Simulation summary

Crystal; Space group; Case; Theory; Remark; Result
ScSbSeTe₂; #160; atomically thin sheet, 2-layer slab; LAK; doubtful; CBM depth below vacuum 3.92 eV
SnSi7GeC7; R3m; -; DFT (LDA); -; B0 181 GPa
Cd5S2Se2Te; I-4m2; Ga substituting for Cd (next to 2 Se and 2 Te), 20% Ga; DFT-PBE; -; "lattice parameter c 29.56 Å; mean distance between the dopant and its 4 nearest neighbours 2.671 Å; volumetric strain based on volume per atom -1.308 %"
BiSnSbTe₄; #160; V_{Te} (q = 0) (next to 3 Bi), 28 atoms per supercell; DFT-HSE06; doubtful: the step to a band edge, which was taken from another method's bands, may not hold here; "computed largest gap near EF 0.439 eV; computed E_gap (HOMO-LUMO) 0.439 eV"
Li2TaNbO6; R3; Mo substituting for Nb, 1 in 4; DFT-HSE06; -; "computed largest gap near EF 3.136 eV; computed E_gap (HOMO-LUMO) 0.000 eV; total spin moment per cell 1 μ_B; largest local magnetic moment (spin contribution) 0.497 μ_B"
Li-Mg-Hg compound Li₂MgHg; #123; -; DFT-r2SCAN; doubtful: the cell and its end members may not have kept one structure; alloy formation enthalpy from the Pm3̄m parent compounds LiHg and LiMg -37.46 meV per atom
copper indium telluride (CuInTe₂); #122; (110) face, t_film = 8.7 Å; DFT (LDA); -; IP 4.86 eV
hafnium zirconium platinum sulfide (HfZrPtS₆); -; Hf_{Pt} (q = 0) in a sheet, 36 atoms per supercell; vdW-DF2; -; IP 6.43 eV
Al2H3P3O9; P63/m; Cl substituting for O (2-fold site), 1 in 18; PBE+D3; -; "computed largest gap near EF 2.606 eV; computed E_gap (HOMO-LUMO) 1.202 eV"
Pb₃BrI₅; #156; Te_{I} (site 1 of 5), on 1 of 20 sublattice sites; HSE03; -; "computed largest gap near EF 2.093 eV; computed E_gap (HOMO-LUMO) 0.082 eV; total spin moment per cell 1 μ_B; largest local magnetic moment (spin contribution) 0.300 μ_B"
NbPtSSe3; P3m1; neutral Se-on-S antisite, 24-atom cell, from the pure elements; DFT-r2SCAN; doubtful: it includes the strain energy of another functional's geometry; energy of formation 0.37 eV
SnHfS₂Se₂; #5; Sb_{Sn}, on 1 of 5 sublattice sites; DFT-PBE; -; "a-axis lattice constant 8.702 Å; lattice constant b 10.53 Å; lattice parameter c 6.084 Å; mean distance between the dopant and its 4 nearest neighbours 2.570 Å; volumetric strain based on volume per atom 0.979 %"
Ni-Au-Cu-Sn compound Ni₆AuCu₂Sn₃; #164; -; MACE-MPA-0 (machine-learned potential); -; formation energy per atom -0.13 eV/atom
molybdenum tin sulfide (MoSnS₄); #187; Ta_{Sn}, on 1 of 4 sublattice sites; SevenNet-l3i5+D3(BJ) (machine-learned potential); -; substitution energy E_sub -2.83 eV
TaSiC₂; #156; -; DFT-PBEsol; -; "a-axis lattice constant 3.204 Å; lattice parameter c 16.41 Å"
zinc-blende AlP; -; -; DFT-PBE; -; V/N 20.9 A^3/atom